Calculated properties

At the HSE06 level, the calcium-calcium pair (Ca_Al–Ca_Al) in α-aluminum oxide (R-3c) (global-minimum configuration found for each charge state) (remark: not checked against measurements) shows a lowest principal value of the elastic dipole (positive if it expands the crystal) (charge 0) of 30.8 eV, a middle principal value of the elastic dipole (positive if it expands the crystal) (charge 0) of 40.7 eV and a highest principal value of the elastic dipole (positive if it expands the crystal) (charge 0) of 51.6 eV.